- CoNi₃Ge₄ (P2₁/m), (012) surface plane: DFT-r2SCAN H adsorption energy (r2SCAN) -0.29 eV
- Hf₄ZrN₅ (R3̄m), neutral V_N center, N-rich: DFT-r2SCAN formation enthalpy 3.50 eV